Calculated properties

* bare W(110), reaction [C11H26NSi]* + HfCp(NMe2)3 → NMe2* + [C11H26NSi]Hf(C5H5)(NMe2)2* (HfCp(NMe2)3 = (cyclopentadienyl)tris(dimethylamido)hafnium) at a full inhibitor layer of (dimethylamino)dimethyl(octyl)silane (bound by SiMe2(nOct)(NMe2) → SiC11H26N* + CH3*; 1.3 per nm²), 1.48 nm² cell: rev-vdW-DF2//r2SCAN+rVV10 (remark: not checked against measurements; from a constrained structure, not a true saddle) TS energy relative to separated reactants 3.83 eV, reaction barrier from the adsorbed state 4.66 eV
* GaN(0001) with 3/4 ML OH and 1/4 ML H2O on the top-layer Ga atoms, reaction O-H* + Hf(NMe2)4 → O-Hf(NMe2)3* + HNMe2 (with further changes of bonds; Hf(NMe2)4 = tetrakis(dimethylamido)hafnium), 1.05 nm² supercell: r2SCAN+rVV10 (remark: other bonds change too; the polar slab has an unscreened field; the slab has a lower form) newly formed Hf-O bond length in the product 1.89 Å
* pristine (100) surface of TiN, reaction [C6H6N]* + MoOCl4 → Cl* + [C6H6N]MoOCl3 at a full inhibitor layer of aniline (bound by aniline → C6H6N* + ½ H2; 4.5 per nm²), 1.78 nm² supercell: r2SCAN+rVV10 (remark: not checked against measurements; other bonds change too; the top may be a constrained point on the way into the layer) TS energy relative to separated reactants -0.48 eV
* amorphous HfO2 with 6.7 OH per nm², reaction Si3H8 → SiH2(SiH3)* + SiH3*, 1.19 nm² cell, gas at 10 Pa: transition-state theory on optB88-vdW//r2SCAN+rVV10 (remark: r2SCAN+rVV10 missed its lab check on sticking probabilities; a higher saddle may lie on the way; a lower path may exist; one patch of a glass that a learned potential made; other bonds change too; the product can fall back, so it assumes a further step that takes 1 s; with estimated vibrations) log10 of the net turnover frequency in s⁻¹ at 150 °C, neglecting competing reactions -8.8, log10 of the net turnover frequency in s⁻¹ at 250 °C, neglecting competing reactions -10.0, log10 of the net turnover frequency in s⁻¹ at 350 °C, neglecting competing reactions -10.8, log10 of the net turnover frequency in s⁻¹ at 450 °C, neglecting competing reactions -11.4
* α-cristobalite SiO2(101) with 4.9 NH2 per nm², reaction N-H* + RuCp2 → N-Ru(C5H5)* + CpH (RuCp2 = bis(cyclopentadienyl)ruthenium), 1.63 nm² cell, gas at 10 Pa: transition-state theory on rev-vdW-DF2//r2SCAN+rVV10 (remark: not checked against measurements; the slab has a lower form; the surface is metastable, as it has a lower form) Arrhenius activation energy for desorption of the gaseous product at 250 °C 1.03 eV, log10 of the first-order rate constant for desorption of the gaseous product in s⁻¹ at 250 °C 8.4
* bare ruthenium(0001), HfCl4 adsorbed on a full inhibitor layer of acetone (bound by acetone → C3H5O* + ½ H2; 4.4 per nm²), less one molecule per cell,, 1.57 nm² supercell: r2SCAN+rVV10 nearest-neighbor distance from the molecule's Cl to surface Ru 2.57 Å, minimum interatomic distance between Hf of the adsorbed molecule and O of the inhibitor layer 2.01 Å, height of the precursor Hf atom above the topmost heavy atom of the undisturbed layer 0.5 Å, Bader net charge of the adsorbate -0.09 e
* a-Al2O3 with a surface OH coverage of 7.2 per nm², reaction O-H* + SiH2Cl2 → O-SiH2Cl* + HCl, 1.11 nm² supercell, gas pressure 10 Pa: transition-state theory on r2SCAN+rVV10 (remark: this method missed its lab check on sticking probabilities; a lower path may exist; an adduct forms first, over the path's highest saddle; includes a surface proton's move; one patch of a glass that a learned potential made; other bonds change too; the saddle covers only part of the step; the slab has a lower form) log10 of the prefactor of the reaction from the adsorbed state in s⁻¹ at 250 °C 12.7
* amorphous WO3 with 4.1 × 10¹⁴ OH/cm² (model of W native oxide), reaction C4H10O3P* + H2O → BuPO3H2 + OH* at a full inhibitor layer of butylphosphonic acid (bound by BuPO3H2 + OH* → PC4H10O3* + H2O; 1.4 per nm²), 1.46 nm² supercell, gas pressure 10 Pa: transition-state theory on optB88-vdW//r2SCAN+rVV10 (remark: r2SCAN+rVV10 missed its lab check on layers' densities and losses; an approximate top, which may be no true saddle; an unconfirmed saddle; one patch of a glass that a learned potential made; with estimated vibrations) log10 of the net turnover frequency in s⁻¹ at 150 °C, neglecting competing reactions -13.8, log10 of the net turnover frequency in s⁻¹ at 250 °C, neglecting competing reactions -10.5, log10 of the net turnover frequency in s⁻¹ at 350 °C, neglecting competing reactions -8.3, log10 of the net turnover frequency in s⁻¹ at 450 °C, neglecting competing reactions -6.7